{"compound": "zinc-blende aluminium antimonide", "system": "interstitial Cu, net charge +1 e", "method": "r2SCAN", "copper–antimony distance for the 3 closest antimony neighbors [Å]": 2.62, "Cu–Sb bond-stretching force constant (3 nearest Sb neighbours) [eV/Å²]": 3.1, "copper–aluminum distance for the 3 closest aluminum neighbors [Å]": 2.63, "Cu–Al bond-stretching force constant (3 nearest Al neighbours) [eV/Å²]": 1.5}